Computed values

Compound, Case, Method, Remark, Result
pristine (001) facet of C54-type TiSi2, "O atom (bonded to S, and to Si and Ti of the surface) of intact adsorbed SO2, 0.64 nm⁻² coverage", RPBE ΔSCF on r2SCAN+rVV10 geometries, "its lab check passed, but had no case like this; the thin slab distorts; the surface is metastable, as it has a lower form; at best metastable, as a reacted form is lower", "O 1s binding energy (referenced to the Fermi level, calibrated to one measured line) 531.92 eV"
TiN(001)/a-SiO2/TiN(001) stack with 1.7 extra O atoms per nm², O atom (bonded to 2 Si at 1.64 to 1.76 Å and 1 Ti at 2.17 Å; 3.0 Å from the defect's centre; 2.1 Å into the amorphous SiO2 from the electrode's outer plane) at H on O's site (2.0 Å into the amorphous SiO2 from the electrode's outer plane) in a stack, PBEsol ΔSCF on r2SCAN geometries, atoms' shifts narrowly missed their lab check; one small model of the interface; the oxide's binding energies are probably too high, "O 1s BE (vs. EF, calibrated to one measured line) 532.65 eV"
clean W(110), "O atom (bonded to O) of intact adsorbed O2, 0.88 nm⁻² coverage", RPBE ΔSCF on r2SCAN+rVV10 geometries, "its lab check passed, but had no case like this; at best metastable, as a reacted form is lower", "O 1s binding energy (referenced to the Fermi level, calibrated to one measured line) 530.32 eV"
W(110)/m-HfO2(010)/W(110) MIM structure with 5.6 added oxygen atoms per nm², added O atom (bonded to 3 W at 2.07 to 2.19 Å and 2 Hf at 2.28 to 2.78 Å; 1.3 Å outside the electrode's outer plane) at interstitial O (1.3 Å outside the electrode's outer plane) in a stack, LAK ΔSCF on r2SCAN geometries, atoms' shifts narrowly missed their lab check; one small model of the interface; the oxide's binding energies are probably too high, "O 1s BE (vs. EF, calibrated to one measured line) 530.98 eV"
"chlorinated rutile TiO2(110), with 2.6 terminal Cl and 2.6 bridging Cl per nm²", "O atom (bonded to H and C; donating an H bond to O) of intact adsorbed HCOOH, 0.87 nm⁻² coverage", HSE06 ΔSCF on r2SCAN+rVV10 geometries, "its lab check passed, but had no case like this", "O 1s BE (vs. E_vac of the adsorbate-free surface, one-point calibration to experiment) 539.89 eV; O 1s binding energy shift relative to the substrate peak 3.22 eV"
bare MgO(100), "surface O atom (bonded to 4 Mg, and to C of the adsorbate; 0.5 Å above the adsorbate-free surface's top heavy atom) beside intact adsorbed hexafluoroacetylacetone (enol), coverage 0.71 per nm²", HSE06 ΔSCF on r2SCAN+rVV10 geometries, "its lab check passed, but had no case like this; at best metastable, as a reacted form is lower; a bond of the surface opens", "O 1s BE (vs. E_vac of the adsorbate-free surface, one-point calibration to experiment) 536.07 eV; O 1s binding energy shift relative to the substrate peak 2.38 eV"
amorphous Ta2O5 with 4.7 OH groups/nm², "surface O atom (bonded to H and Ta, and to Ta of the adsorbate; level with the adsorbate-free surface's top heavy atom) beside the adsorbed product of the step O-H* + Ta(NMe2)5 → O-Ta(NMe2)4* + HNMe2, 0.79 nm⁻² coverage", HSE06 ΔSCF on r2SCAN+rVV10 geometries, "its lab check passed, but had no case like this; one small patch, and a learned potential made the glass; the surface is metastable, as it has a lower form; the product may have lower forms", "O 1s BE (vs. E_vac of the adsorbate-free surface, one-point calibration to experiment) 536.69 eV; O 1s binding energy shift relative to the substrate peak 1.38 eV"
amorphous InGaZnO4 with 6.9 OH per nm², "surface O atom (bonded to Ga, and to Si of the adsorbate; 0.4 Å above the adsorbate-free surface's top heavy atom) beside the adsorbed product of the step O-SiHCl2* + H2O → O-SiHCl(OH)* + HCl (earlier: SiHCl3 binds at O-H and loses Cl as HCl), coverage 0.86 per nm²", PBEsol ΔSCF on r2SCAN+rVV10 geometries, "its lab check passed, but had no case like this; one small patch, and a learned potential made the glass; the surface is metastable, as it has a lower form; the product may have lower forms", "O 1s BE (vs. E_vac of the adsorbate-free surface, one-point calibration to experiment) 536.12 eV; O 1s binding energy shift relative to the substrate peak 1.48 eV"
Ti3AlC(001)/monoclinic HfO2(001)/Ti3AlC(001), O atom (bonded to 1 Al at 1.82 Å and 2 Hf at 2.06 to 2.10 Å; bonded to the added Al; 1.8 Å into the monoclinic HfO2(001) from the electrode's outer plane) at Al on Ti's site (in the electrode's outer plane) in a stack, r2SCAN ΔSCF, atoms' shifts narrowly missed their lab check; one small model of the interface; the stack's own moments are left out; the oxide's binding energies are probably too high, "O 1s BE (vs. EF, calibrated to one measured line) 531.09 eV"
Ge(100)-(2×1) slab with one OH at the same end of every dimer in a row and one H at the opposite end, "surface O atom (bonded to H and Ge, and to Zn of the adsorbate; donating an H bond to O; level with the adsorbate-free surface's top heavy atom) beside reacted ZnEt2 (split into C2H6OZn (with OH from the slab, on O) and C2H5 (on Ge)), 0.78 nm⁻² coverage", PBEsol ΔSCF on r2SCAN+rVV10 geometries, "its lab check passed, but had no case like this; other products may be lower", "O 1s BE (vs. E_vac of the adsorbate-free surface, one-point calibration to experiment) 536.44 eV"
bare monoclinic ZrO2(-111), "surface O atom (bonded to 2 Zr, and to Si of the adsorbate; 0.1 Å above the adsorbate-free surface's top heavy atom) beside reacted SiMe3(OMe) (split into C3H9Si (on O) and CH3O (on Zr)), coverage 0.75 per nm²", HSE06 ΔSCF on r2SCAN+rVV10 geometries, "its lab check passed, but had no case like this; other products may be lower", "O 1s BE (vs. E_vac of the adsorbate-free surface, one-point calibration to experiment) 535.94 eV; O 1s binding energy shift relative to the substrate peak 0.76 eV"
unfunctionalized (10-10) face of ZnO in the wurtzite structure, "surface O atom (bonded to 2 Zn, and to Si of the adsorbate; level with the adsorbate-free surface's top heavy atom) beside reacted SiH4 (split into SiH3 (on O) and H (on Zn)), 0.75 nm⁻² coverage", r2SCAN ΔSCF on r2SCAN+rVV10 geometries, "its lab check passed, but had no case like this; other products may be lower", "O 1s BE (vs. E_vac of the adsorbate-free surface, one-point calibration to experiment) 536.64 eV; O 1s binding energy shift relative to the substrate peak 1.17 eV; O 1s initial-state shift vs. the substrate line 0.53 eV; final-state contribution to the O 1s core-level shift relative to the substrate peak 0.64 eV"
"(0001) face of hexagonal-phase La2O3 after hydroxylation, with OH at an areal density of 10.0 nm⁻²", "O atom (bonded to Mo) of intact adsorbed MoO2Cl2, 0.83 nm⁻² coverage", r2SCAN ΔSCF on r2SCAN+rVV10 geometries, "its lab check passed, but had no case like this; one of several forms of this termination; the surface is metastable, as it has a lower form; partly dissociated, with a bond stretched by over 18%; a bond of the surface opens; a little less sure, as it converged slowly", "O 1s BE (vs. E_vac of the adsorbate-free surface, one-point calibration to experiment) 534.27 eV"
TaN(001)/a-HfO2/TaN(001) stack with 4.8 extra O atoms per nm², added O atom (bonded to 1 Hf at 2.07 Å and 4 Ta at 2.16 to 2.64 Å; 0.9 Å outside the electrode's outer plane) at O on N's site (0.9 Å outside the electrode's outer plane) in a stack, PBEsol ΔSCF on r2SCAN geometries, "atoms' shifts narrowly missed their lab check; one small model of the interface; the stack has a lower, rebuilt form; the oxide's binding energies are probably too high", "O 1s BE (vs. EF, calibrated to one measured line) 531.32 eV"
"silanol-terminated SiO2 (α-cristobalite, (101) face) with 4.9 single ≡Si–OH sites per nm²", "O atom (in C12H14O3Y; bonded to 2 O) of the adsorbed product of the step O-Y(MeCp)2* + O3 → O-Y(MeCp)(MeCpO3)* (earlier: Y(MeCp)3 binds at O-H and loses MeCp as MeCpH), 0.61 nm⁻² coverage", PBEsol ΔSCF on r2SCAN+rVV10 geometries, "its lab check passed, but had no case like this; the product may have lower forms; less sure, as electrons probably drifted into a level that the hole pulls down", "O 1s BE (vs. E_vac of the adsorbate-free surface, one-point calibration to experiment) 539.86 eV; O 1s binding energy shift relative to the substrate peak 1.92 eV"
(0001) surface of ruthenium with every fcc hollow occupied by one hydrogen atom, "O atom (in a molecule with no bond to the surface; bonded to C and Hf; O-C 1.39 Å, O-Hf 1.93 Å; one of 3 alike) of intact adsorbed Hf(OMe)4, 0.99 nm⁻² coverage", r2SCAN ΔSCF on r2SCAN+rVV10 geometries, "its lab check passed, but had no case like this; the hole is probably overscreened in this small cell", "O 1s binding energy (referenced to the Fermi level, calibrated to one measured line) 531.04 eV"
bare zinc-blende ZnS(110), "O atom (bonded to S and Zn of the surface; O-surface S 1.65 Å, O-surface Zn 1.99 Å) of reacted O3 (split into 3 × O (on S and Zn)), 0.82 nm⁻² coverage", PBEsol ΔSCF on r2SCAN+rVV10 geometries, "its lab check passed, but had no case like this; other products may be lower", "O 1s BE (vs. E_vac of the adsorbate-free surface, one-point calibration to experiment) 536.58 eV"
"hydroxylated monoclinic HfO2(-111), with 2.3 terminal OH and 2.3 bridging OH per nm²", "O atom (in C5CrO5; bonded to C; O-C 1.15 Å) of the adsorbed product of the step Cr(CO)6 → Cr(CO)5* + CO, coverage 0.76 per nm²", r2SCAN ΔSCF on r2SCAN+rVV10 geometries, "its lab check passed, but had no case like this; the product may have lower forms; less sure, as electrons probably drifted into a level that the hole pulls down", "O 1s BE (vs. E_vac of the adsorbate-free surface, one-point calibration to experiment) 538.11 eV; O 1s binding energy shift relative to the substrate peak 2.90 eV; final-state contribution to the O 1s core-level shift relative to the substrate peak 0.88 eV"
clean GaN(10-10), "O atom (bonded to C, and to Ga of the surface) of intact adsorbed HCOOH, 1.01 nm⁻² coverage", PBEsol ΔSCF on r2SCAN+rVV10 geometries, "its lab check passed, but had no case like this; at best metastable, as a reacted form is lower", "O 1s BE (vs. E_vac of the adsorbate-free surface, one-point calibration to experiment) 535.54 eV"
amorphous HfO2 between TiN(001) electrodes, O atom (bonded to 2 Hf at 1.92 to 2.01 Å with an angle of 130°; 2.6 Å from the defect's centre; 4.2 Å into the amorphous HfO2 from the electrode's outer plane) at F on O's site (2.0 Å into the amorphous HfO2 from the electrode's outer plane) in a stack, r2SCAN ΔSCF, "atoms' shifts narrowly missed their lab check; one small model of the interface; the stack has a lower, rebuilt form; the oxide's binding energies are probably too high", "O 1s BE (vs. EF, calibrated to one measured line) 530.93 eV"
W(001)/orthorhombic Hf0.5Zr0.5O2/W(001) stack with 6.0 extra O atoms per nm², added O atom (bonded to 2 Zr at 2.04 to 2.06 Å and 1 W at 2.07 Å; 1.9 Å into the orthorhombic Hf0.5Zr0.5O2 from the electrode's outer plane that the polarization points towards) at interstitial O (1.9 Å into the orthorhombic Hf0.5Zr0.5O2 from the electrode's outer plane that the polarization points towards) in a stack, r2SCAN ΔSCF, "atoms' shifts narrowly missed their lab check; one small model of the interface; the stack has a lower, rebuilt form; includes a wider rearrangement of the stack; the oxide's binding energies are probably too high", "O 1s BE (vs. EF, calibrated to one measured line) 530.14 eV"
amorphous Al2O3 with 7.2 F per nm², "surface O atom (bonded to Al, and to C of the adsorbate; 2.0 Å below the adsorbate-free surface's top heavy atom) beside reacted CF2 (split into CF (on Al and O) and F (on Al)), coverage 0.90 per nm²", PBEsol ΔSCF on r2SCAN+rVV10 geometries, "its lab check passed, but had no case like this; one small patch, and a learned potential made the glass; the surface is metastable, as it has a lower form; other products may be lower", "O 1s BE (vs. E_vac of the adsorbate-free surface, one-point calibration to experiment) 540.03 eV; O 1s binding energy shift relative to the substrate peak 2.29 eV"
bare Rh(111), "O atom (in C5H7O2; bonded to C, and to 2 Rh of the surface) of the adsorbed product of the step Cu(acac)2 → Cu(acac)* + acac*, coverage 1.01 per nm²", r2SCAN ΔSCF on r2SCAN+rVV10 geometries, "its lab check passed, but had no case like this; the product may have lower forms", "O 1s binding energy (referenced to the Fermi level, calibrated to one measured line) 530.42 eV"
bare Co(0001), "O atom (in C11H10Co2O5; bonded to C; O-C 1.14 Å) of the adsorbed product of the step CCTBA → CO* + C11H10Co2O5* (CCTBA dissociates at its Co-C bond), coverage 1.19 per nm²", RPBE ΔSCF on r2SCAN+rVV10 geometries, "its lab check passed, but had no case like this; the product may have lower forms; a charge-transfer final state, so the main line may lie higher", "O 1s binding energy (referenced to the Fermi level, calibrated to one measured line) 532.56 eV"